Simulation summary

Within r²SCAN, an O atom (bonded to 4 Zn; 3.32 Å from the defect) at an O vacancy holding one H (charge -1; as H on metal; the missing O was bonded to 5 Zn; nearest metals Zn at 2.0 Å, Zn at 2.0 Å, Zn at 2.2 Å, Zn at 2.4 Å and Zn at 2.5 Å) in amorphous gallium-zinc oxide (1:5 Ga:Zn) (remark: such values missed their lab check; a learned potential made the glass; it may ionize in a larger cell; metals trap two of the electrons, and in HSE06 such forms are almost never as stable as charge +1) is found to have a quadrupole coupling C_Q of ¹⁷O of 3.44 MHz and a field-gradient asymmetry η of 0.22. Within ωB97M-V//ωB97X-D3(BJ), an intermediate of the gas-phase insertion MoO2Cl2 + GeH2 → MoO2(GeH2Cl)Cl (singlet, with both the old and the new bonds) (remark: not checked against measurements) is found to have an enthalpy at 298 K relative to the separated reactants of -127.5 kJ/mol. one F atom on free-standing bicrystalline graphene with a 21.8° misorientation (pentagon-heptagon tilt boundary) was studied in r2SCAN+rVV10 (remark: r2SCAN+rVV10 missed the one such barrier measured; bonds of the sheet break open; the atom probably desorbs more easily than it passes), where its barrier to pass through the sheet from where it lands equals 5.18 eV. Within DD-PBE0 on HSE06 geometries, the Hf-N pair (HfZr–NO) in monoclinic ZrO<sub>2</sub> (charge 0, spin 1/2, on the O site with 3 Zr at a mean 2.09 Å, about C1 symmetry, nucleus: O with 3 Zr at 2.04 to 2.17 Å, 2.79 Å from the atom with the most spin) (remark: this charge is never the stable one; the sign means little, as η is near 1) is found to have a quadrupole coupling eQVzz/h of ¹⁷O of -0.80 MHz. The B-Y pair (BSi–YHf) in HfSiO<sub>4</sub> (I4<sub>1</sub>/amd) (charge -1, spin 1/2, about Cs symmetry, nucleus: Hf with 8 O at 2.10 to 2.26 Å, 4.19 Å from the atom with the most spin) was studied in HSE (remark: the isotropic part lacks core polarization), where its isotropic ¹⁷⁷Hf hyperfine coupling a equals 26.1 MHz and its axial ¹⁷⁷Hf hyperfine coupling b (A∥ = a + 2b) equals 4.67 MHz. Within r2SCAN on r2SCAN+rVV10 geometries, the adsorbed product of the step TaCl5 → TaCl4* + Cl* on clean Rh(111) surface (surface coverage 1.01 nm⁻²) (remark: the product may have lower forms) is found to have a work function with the adsorbate of 5.20 eV. Cr migration by the vacancy mechanism in NbSi2 (P6222) (on Nb's site, paired with a vacancy of Nb) was studied in PBEsol on r2SCAN geometries (remark: not checked against measurements), where its solute-vacancy binding energy (positive if they attract) equals 0.28 eV. the reaction Ru(dmbd)(CO)3* → Ru(CO)3* + dmbd* on Al-terminated RuAl(100) precovered with 6.2 CH3 per nm² (1.61 nm² cell, dmbd: 2,3-dimethylbutadiene) was studied in rev-vdW-DF2 (remark: a lower path may have been missed; DFT didn't follow the whole path), where its Ru-C distance in the transition state (breaking bond) equals 2.99 Å, its magnitude of the transition state's imaginary frequency (rigid slab) equals 70 cm-1, its net Bader charge on the adsorbate in the transition state equals -1.56 e and its zero-point correction to the forward barrier equals -0.07 eV. A Zn atom (bonded to 4 O; 3.82 Å from the defect) at an O vacancy (charge 0; the missing O was bonded to 1 Ga and 2 Zn; nearest metals Zn at 1.3 Å, Ga at 1.6 Å, Ga at 2.8 Å, Zn at 2.9 Å and Zn at 3.4 Å) in amorphous mixed oxide of indium, gallium and zinc in the atomic proportions 1:3:6 was studied in r²SCAN (remark: such values missed their lab check; a learned potential made the glass), where its quadrupole coupling C_Q of ⁶⁷Zn equals -19.3 MHz and its field-gradient asymmetry η equals 0.32. The Li-Si pair (LiAl–SiAl) in wurtzite AlN (P6<sub>3</sub>mc) (charge 0, spin 1/2, about C1 symmetry, nucleus: Si with 4 N at 1.71 to 1.80 Å, part of the defect, 3.78 Å from the atom with the most spin) was studied in DD-PBE0 on HSE06 geometries, where its net spin on the atom (in its Voronoi cell) equals 0.000 electrons. A Ce dopant on an Y site (CeY) in Al<sub>3</sub>YN<sub>4</sub> (Cm) (ordered structure, atoms exchanged with the bulk elements) was studied in HSE (remark: a hybrid suits this metal reservoir poorly; not checked against measurements), where its formation energy with Fermi level in mid gap equals 0.20 eV, its most stable charge with Fermi level in mid gap equals 1 e, its formation energy with Fermi level at valence band top (charge +1) equals -1.66 eV and its formation energy with Fermi level at valence band top (charge 0) equals 0.61 eV. Within PBE0-D3(BJ) on r2SCAN+rVV10 geometries, the reaction Ge-S + NH3 → Ge-NH2 + H-S of one molecule with one Ge-S bond in amorphous GeS2 (mean over 3 typical bonds) (remark: barely checked against measurements; a learned potential made the glass; probably about 0.2 eV too low, to judge by coupled cluster on molecules; at some sites a higher saddle may lie on the way; at some sites it includes the molecule's move from another atom, where it may react more easily) is found to have an activation barrier (from the molecule's lowest state beside the bond) of 1.29 eV. Within binary-encounter-Bethe (BEB) theory on G0W0 levels//ωB97X-D3(BJ), gaseous Al(PH3) (name: (phosphine)aluminium) (remark: not checked against measurements) is found to have an electron energy at the peak of the ionization cross section of 45 eV. Within optB88-vdW on rev-vdW-DF2 geometries, an ordered monolayer of the alkyne C10H18 (R-C≡CH → RCC* + ½ H2, R = octyl) on bare Al(111) (3.63 molecules per nm², 1 per cell) (remark: not checked against measurements; noisy by about 0.05 eV) is found to have a work function of the uncoated surface of 4.22 eV. Within r²SCAN, P at the coincidence interface of Rh(111) with Ti(0001) (substituting for Rh 3.3 Å from the interface plane, one solute atom per 1.00 nm², matched at 16:13 surface cells, rotated by 13.9°, Ti strained by 1.6% and 1.6%) (remark: not checked against measurements; an idealized interface, with no sites tried inside the Ti) is found to have a segregation energy from a substitutional site in bulk Rh (negative if bound) of -0.26 eV. Within HSE06 ΔSCF, an O atom (bonded to 3 Al at 1.75 to 1.89 Å; 1.9 Å from the defect's centre; 3.0 Å into the amorphous Al2O3 from the interface at the Ga face (0001) of Al0.25Ga0.75N) at an O vacancy (charge +2; 2.7 Å into the amorphous Al2O3 from the interface at the Ga face (0001) of Al0.25Ga0.75N) in a stack of Al<sub>2</sub>O<sub>3</sub> on (0001) Al<sub>0.25</sub>Ga<sub>0.75</sub>N (remark: atoms' shifts narrowly missed their lab check; one small model of the interface; the glass has partly ordered) is found to have a core-level O 1s binding-energy shift (relative to the same atom without the defect) of 1.85 eV. Within r²SCAN, an In atom (bonded to 6 O; 2.56 Å from the defect) at interstitial H (charge -1; as a hydroxyl; nearest metals Ga at 2.2 Å, In at 2.6 Å, Ga at 2.8 Å, Ga at 2.8 Å and Ga at 3.1 Å) in amorphous In-Ga oxide (In:Ga = 1:5) (remark: such values missed their lab check, which had only other elements; a learned potential made the glass; metals trap two of the electrons, and in HSE06 such forms are almost never as stable as charge +1; includes a lasting rearrangement of the glass; the sign means little, as η is near 1) is found to have a quadrupole coupling C_Q of ¹¹⁵In of -112 MHz and a field-gradient asymmetry η of 0.99. Within r2SCAN+rVV10, the reaction Zn-O + HBr → Zn-Br + H-O of one molecule with one Zn-O bond in a-InGaZnO<sub>4</sub> (at a typical 1.97 Å Zn–O bond (attacked Zn with CN = 4 to O, leaving O bound to 1 Zn + 1 Ga + 2 In, angles 104°, 106° and 112° to the bond)) (remark: this method missed its lab check on reaction energies; a learned potential made the glass; other bonds change too; the search is unsure in glasses with a metal; the molecule falls apart with no barrier; includes a lasting rearrangement of the glass) is found to have a reaction energy (from the free gas and the empty glass, negative if favourable) of 0.91 eV. The Ca-Ge pair (CaGa–GeGa) in wurtzite GaN (P6<sub>3</sub>mc) (charge 0, atom: Ca with 4 N at 2.22 to 2.25 Å, part of the defect) was studied in HSE06 ΔSCF on r2SCAN geometries (remark: such values missed their lab check, which had only other elements), where its core-level Ca 2p binding-energy shift (relative to Ca on Ga's site at charge -1) equals 0.52 eV. The 102 O atoms in amorphous mixed oxide of indium, gallium and zinc in the atomic proportions 2:3:1 (pristine, quenched model 3) was studied in r²SCAN (remark: not checked against measurements; a learned potential made the glass), where its standard deviation over atoms of the initial-state O 1s shift equals 0.37 eV, its lowest initial-state O 1s binding-energy shift (relative to their mean) equals -0.82 eV and its highest initial-state O 1s binding-energy shift (relative to their mean) equals 0.82 eV. GaP:Cd (F-43m, N_Cd = 7.7×10²⁰ cm⁻³, 3.12% of Ga sites) (periodic neutral impurities, r2SCAN lattice of the undoped host, spin-orbit coupling neglected) was studied in LAK on r2SCAN geometries (remark: the same calculation in HSE06 missed its lab check), where its optical effective mass of the holes equals 0.510 m_e and its unscreened plasma energy equals 1.44 eV. Within rev-vdW-DF2, ring-opening reaction of cyclo[CCCHCHCH]* to adsorbed CCHCHCHC over Pt(111) (remark: this method missed its lab check) is found to have an activation barrier from the adsorbed reactant of 0.46 eV. Within detailed balance with unit sticking on rev-vdW-DF2, Al(CH<sub>3</sub>)ClI adsorbed on Al/Cu-terminated η2-CuAl(001) (axes b < c < a) (remark: this method missed its lab check on binding energies) is found to have a log10 of the desorption rate constant in s⁻¹ (200 °C) of -4.3, a log10 of the desorption rate constant in s⁻¹ (300 °C) of -0.5 and a log10 of the desorption rate constant in s⁻¹ (400 °C) of 2.1. Within optB86b-vdW on r2SCAN geometries, an Ir dopant on a Mo site (IrMo) in MoP (P-6m2) (chemical potentials bounded by the elemental phases or spontaneous vacancy formation, competing compounds not considered) (remark: not checked against measurements) is found to have a solution energy (Mo-rich, Ir from bulk Ir) of 1.75 eV and a solution energy (P-rich, Ir from bulk Ir) of 0.37 eV. a free-standing (101)-oriented anatase TiO<sub>2</sub> film (I41/amd, 6 cation layers thick) ((2×1) surface supercell, unpassivated, 1 Be_Ti + 1 V_O per 39 Å², dopants in the top cation layer) was studied in LDA on r2SCAN+rVV10 geometries (remark: not checked against measurements), where its solution energy (taking up wurtzite BeO and giving off rutile TiO2) equals 1.407 eV per Be and its change on doping in the vacuum-level step (face near the dopants minus far face) equals 0.12 eV. Within r2SCAN ΔSCF on r2SCAN+rVV10 geometries, an O atom (bonded to H and C, and to La of the surface; donating an H bond to O) of intact adsorbed hexafluoroacetylacetone (enol) on bare hexagonal La<sub>2</sub>O<sub>3</sub>(0001) surface (surface coverage 0.83 nm⁻²) (remark: its lab check passed, but had no case like this; the substrate's O line converged slowly) is found to have an initial-state part of the O 1s shift (relative to the substrate's own line) of 2.42 eV. Within LAK ΔSCF on r2SCAN geometries, an O atom (of a hydroxyl; neighbours Ga at 1.99 Å (which has 5 O), Ga at 2.04 Å (5 O), Ga at 2.04 Å (5 O); H at 1.011 Å; 1.01 Å from the defect) at interstitial H (charge -1; as a hydroxyl; nearest metals Ga at 2.4 Å, Ga at 2.5 Å, Ga at 2.6 Å, Ga at 2.6 Å and Ga at 2.9 Å) in amorphous Ga2O3 (remark: a learned potential made the glass; metals trap two of the electrons; includes a lasting rearrangement of the glass; without the cell's charged background, about 0.2 eV higher per unit of positive charge) is found to have a core-level O 1s binding-energy shift (relative to its element's mean in the defect-free film) of 0.24 eV. Within r2SCAN+rVV10, the etch step *Zn + *OH + HF(g) + H2O(g) → *Zn-F + H2O(g) + H2O(g) (HF turning OH into H2O, with H2O as the proton's relay) on hydroxylated wurtzite ZnO(10-10), with 3.0 terminal OH, 3.0 bridging OH and 3.0 H2O per nm² (supercell cross-section 1.34 nm²) is found to have a zero-point correction to the activation barrier (from the adsorbed state) of -0.10 eV, a zero-point correction to the transition-state energy (relative to the separated reactants) of 0.09 eV, a zero-point correction to the co-adsorption energy of both molecules before reaction of 0.19 eV and a zero-point correction to the reaction energy (from the separated reactants to the separated products) of 0.01 eV. an O vacancy defect near the interface of an amorphous SiO<sub>2</sub> film with a β-Ga<sub>2</sub>O<sub>3</sub>(-201) substrate (5.1 Å into the amorphous SiO2 from interface 1, total charge 0, reaction: Si-Si + a free H atom → Si• + H-Si, or a bridge of H) was studied in r2SCAN+rVV10 (remark: one path at one site in one model; the start is hardly a minimum; not checked against measurements), where its forward barrier equals 0.02 eV and its reaction energy (final less initial state) equals -1.26 eV. The reaction CH3* + H* → CH4(g) (recombinative desorption) at two neighbouring top atoms (Ga-CH3 and Ga-H) on Al<sub>0.5</sub>Ga<sub>0.5</sub>N(0001) otherwise covered with H (H atop 3 of 4 outermost atoms, 1.02 nm² lateral cell) was studied in r2SCAN+rVV10 (remark: one random arrangement of the alloy), where its C-H distance at the transition state (a bond that the reaction forms) equals 1.33 Å, its Ga-C distance at the transition state (a bond that the reaction breaks) equals 2.18 Å, its Ga-H distance at the transition state (a bond that the reaction breaks) equals 1.96 Å and its lower bound on the transition state's imaginary frequency equals 962 cm-1. Vacancy-mediated migration of Na in Pd<sub>2</sub>Si (P-62m) (Pd-substitutional, in a pair with V_Pd, rich limits at Δμ<sub>i</sub> = 0 or zero vacancy formation energy, whichever is reached first, without other compounds) was studied in RPBE on r2SCAN geometries (remark: the same calculation in r2SCAN missed its lab check; diffusion in real samples may be far faster), where its activation energy of diffusion with equilibrium vacancies (Pd-rich) equals 2.41 eV and its activation energy of diffusion with equilibrium vacancies (Si-rich) equals 1.42 eV. The band of the antisymmetric C-H stretch of CH3 bonded to Si (2 modes per cell) at the reacting site after the step SiH3CH3(g) → SiH2CH3* + H* (at the two atoms of one dimer (bare Si and bare Si)) on clean 2×1-reconstructed Si<sub>0.5</sub>Ge<sub>0.5</sub>(001) surface (supercell cross-section 2.5 nm²) was studied in GGA-PBEsol (remark: the product may have lower forms), where its harmonic wavenumber (intensity-weighted mean) equals 3044 cm-1.